Computed values

CuYP2Se6 monolayer isostructural with monolayer CuInP2S6, relaxed from a polar start, dipole pointing up / r2SCAN+rVV10 (remark: this method missed its lab check; another form is lower than the polar one) / out-of-plane displacement of the mobile cation from the layer midplane, positive upward 1.182 Å